| Formula | Space group | Functional | Remark | Mixing energy relative to ScWN3 and InWN3 in the P21/m structure [meV atom⁻¹] |
|---|---|---|---|---|
| ScInW2N6 | No. 6 | HSE06 hybrid DFT | doubtful: it includes the strain energy of another functional's geometry | 18.50 |